formula & space group & case & functional & remark & surface energy [J m-2] \\
\hline
Sc6Cu5Zn & Cmmm & (010) surface, 13.7 Å film & SG4 & doubtful: it includes the strain energy of another functional's geometry & 1.46 \\
BaCF (010) & C2/m & 8.7 Å thick & PET-MAD-S 1.6 (machine-learned potential) & - & 0.57 \\
K$_2$IrO$_4$ (001) & C2/m & 17.4 Å thick & BEEF-vdW & doubtful: it includes the strain energy of another functional's geometry & 0.57 \\
Hf$_5$C$_4$N (010) & Immm & 4.6 Å thick & PBEsol & - & 2.07 \\
Sc$_3$IrO (10$\bar{1}$0) & R$\bar{3}$c & 7.0 Å thick & r2SCAN & - & 1.41 \\
Ti$_2$TaNbC$_3$ (11$\bar{2}$0) & R3m & 4.6 Å thick & r2SCAN & - & 3.37 \\
Ga$_4$NPAs$_2$ (100) & I$\bar{4}$2m & 13.3 Å thick & r²SCAN+D3(BJ) & - & 1.48 \\
MgY$_2$GeO$_6$ (11$\bar{2}$0) & R$\bar{3}$ & 5.4 Å thick & HSE06 & - & 1.07 \\
CrTiZrN$_3$ (110) & I4mm & 8.7 Å thick & HSE06 & doubtful: it includes the strain energy of another functional's geometry & 0.88 \\
La$_3$IrPt$_2$ (100) & C2/m & 6.9 Å thick & GAM & doubtful: it includes the strain energy of another functional's geometry & 0.67 \\
Y2PdAs2 & P63mc & (10-10) surface, 11.0 Å film & PBEsol & - & 1.63 \\
La$_3$BiSe$_2$ (10$\bar{1}$0) & P$\bar{3}$m1 & 11.4 Å thick & r2SCAN & - & 0.98 \\
TaSn$_2$ (010) & Fddd & 7.3 Å thick & LDA & doubtful: it includes the strain energy of another functional's geometry & 1.60 \\
RbNiBr3 & P63/mmc & (11-20) surface, 10.9 Å film & r²SCAN+rVV10 & not the ground state; doubtful: it includes the strain energy of another functional's geometry & 0.24 \\
CaYRhGa (010) & Amm2 & 6.0 Å thick & PET-OMAD-S (machine-learned potential) & - & 0.95 \\
Rh$_3$Ga (100) & I4/mmm & 5.7 Å thick & PBEsol & - & 2.34 \\